Computed values

r2SCAN+rVV10 run on Bi2CdO4 [P21/c] finished: area-averaged γ of the equilibrium crystal shape (ECS) = 0.70 J m-2, proportion of the equilibrium particle surface occupied by the dominant facet type = 34 %, flatness of the Wulff construction = 1.09, elongation of the equilibrium morphology = 1.25, sphericity of the Wulff shape = 0.92, energy of formation for a particle 5 nanometres in size = -1.212 eV per atom